DFT results

compound  space group  system  functional  remark  result
β-Si3N4  P63/m  Al on Si's site, neutral, 1 unpaired electron, 1e20 defects/cm³, 300 K, relaxation-time approximation  r²SCAN + T-matrix and Boltzmann transport  this method missed its lab check; leaves out scattering by the defect's spin or reorientation; this method makes the pure crystal's conductivity far too high; sensitive to a small gap between the defect's levels  phonon frequency f_50 at 50% of the accumulated κph 3.8 THz; phonon MFP Λ at κ_cum/κL = 50% 360 nm
4H-SiC  -  molybdenum interstitial, 4H polytype, charge state +2, S = 1, approximately Cs symmetry  PBEsol on HSE06 geometries  the ground state is unsure  summed spin population Σρ(C) 0.76 electrons; summed spin population Σρ(Mo) 0.91 electrons; summed spin population Σρ(Si) 0.33 electrons